Calculated properties

At the r²SCAN level, Ga3FeV12 in Pmmm, #47 shows a (ρλ)_max (worst transport axis) of 17.2 ×10⁻¹⁶ Ω m² and a transport spin polarization of -10 %. According to r2SCAN shifted to the HSE06 gap, Ga3Sr3N5 in P-1, #2 has a long-wavelength refractive index of 2.30, an ion-clamped dielectric constant of 5.27, a refractive index at a wavelength of 589 nm of 2.42, a zero-frequency electronic birefringence Δn(0) of 0.044, a birefringence value (Δn) at λ = 589 nm of 0.051 and a direct optical absorption onset E_onset at 1 μm⁻¹ of 2.69 eV. At the r2SCAN+rVV10 level, Bi2InBa in P4/mmm, #123 shows an occupation n_5p per Ba atom of 6.0, an EF-referenced center of mass of the occupied Ba 5p partial DOS of -13.67 eV, an occupation n_5s per In atom of 1.7, an EF-referenced center of mass of the occupied In 5s partial DOS of -4.71 eV, an occupation n_5p per In atom of 1.8 and an occupation n_6s per Bi atom of 1.8. According to r²SCAN, VGdOSe2 in C2/m, #12 has an average Bader charge of Gd of 2.02 e, an average Bader charge of V of 1.49 e, an average Bader charge of O of -1.35 e and an average Bader charge of Se of -1.09 e. At the r²SCAN level, SrTlSCl in R3m, #160 shows an Eg (r2SCAN, no SOC) of 3.13 eV. At the r²SCAN level, RuFe4Ta5 in P4/mmm, #123 shows a μ_0M_s of 0.37 T and an electron spin polarisation at εF of 62 %. According to r2SCAN shifted to the HSE06 gap+SOC, HfPbK2Te4 in P2/m, #10 has a computed optical absorption onset relative to Eg of 0.36 eV, a direct optical absorption onset E_onset at 10 μm⁻¹ of 1.91 eV and a maximum theoretical PV efficiency for a 0.5-micrometer-thick absorber (direct absorption only) of 19.1 %. At the r2SCAN+rVV10 level, PdBa2Se in Cmcm, #63 shows an imaginary part of the dielectric constant due to interband transitions at 0.5 eV of 9.3, an imaginary part of the dielectric constant due to interband transitions at 0.75 eV of 5.9, an imaginary part of the dielectric constant due to interband transitions at 1 eV of 5.3, an imaginary part of the dielectric constant due to interband transitions at 1.25 eV of 7.9, an imaginary part of the dielectric constant due to interband transitions at 1.5 eV of 9.6 and an imaginary part of the dielectric constant due to interband transitions at 2 eV of 5.1. At the r²SCAN level, Rh4RuLa2B4 in Fmmm, #69 shows a plasma frequency of 2.68 eV, a Fermi velocity vF (rms) of 5.24 ×10⁵ m/s, a product of electrical resistivity ρ and carrier mean free path λ of 37.9 ×10⁻¹⁶ Ω m², a plasma frequency along the direction where it is lowest of 2.36 eV, a maximum plasma energy ħω_p of 3.07 eV and a ρ × λ (best axis) of 28.0 ×10⁻¹⁶ Ω m². At the r²SCAN level, Ga2PtPd in P21, #4 shows an unscreened free-electron (Drude) plasma energy of 3.71 eV, a smallest principal Drude plasma energy ħω_p of 3.51 eV, a lowest plasmon frequency of 17.69 eV, a solar energy absorption of an opaque layer of 45 %, a luminous transmittance T_lum for a 10 nm thin film of 18 % and a width of the hyperbolic region of 0.00 eV. At the r2SCAN+U level, PtFeO2 in R-3m, #166 shows a shear modulus G of 78.4 GPa, a Young modulus of 208 GPa, a Poisson's ratio of 0.33, a volumetric mass density of 10.1 g cm⁻³, a bulk modulus −V(∂P/∂V) of 186 GPa and a universal elastic anisotropy (AU) of 1.2. At the r²SCAN level, Sc5P3 in P63/mcm, #193 shows an orbital-resolved DOS at EF for Sc 3d (eV⁻¹ per Sc atom) of 0.92 and an orbital-resolved DOS at EF for P 3p (eV⁻¹ per P atom) of 0.062.